GaN, K(Ga), charge +1, spin 3/2, about Cs symmetry, nucleus: Ga with 4 N at 1.93 to 1.95 Å, 1.95 Å from the atom with the most spin, mean of 2 alike by HSE06 (remark: a state with opposed spins is lower; the ground state is unsure; the isotropic part lacks core polarization) => isotropic hyperfine parameter a(⁶⁹Ga) -29.9 MHz, axial hyperfine coupling constant b of ⁶⁹Ga (with A∥ = a + 2b) 0.43 MHz